DFT results

RhIr₂Zn₅ [No. 139] was studied in r2SCAN, where its colour CIELAB (L*) equals 81, its colour CIELAB (a*) equals -2, its colour CIELAB (b*) equals 2 and its colour CIELAB (C*) equals 3.